{"formula": "tetragonal V2Nb5", "sg": "#139", "case": "(103) surface, slab: large", "xc": "r²SCAN", "r²SCAN adsorption energy of O [eV]": -2.802}
{"formula": "C14 Laves phase Fe2Ti", "case": "(10-10) surface", "xc": "r²SCAN", "r²SCAN adsorption energy of O [eV]": -3.077}
{"formula": "monoclinic Nb4TiC4", "sg": "#12", "case": "slab: large", "xc": "r²SCAN", "remark": "−2.18 eV on another face", "r²SCAN adsorption energy of O [eV]": -2.729}
{"formula": "V2Mn4Al3", "sg": "I4/mmm", "case": "(001) surface, slab: large", "xc": "r²SCAN", "r²SCAN adsorption energy of O [eV]": -1.404}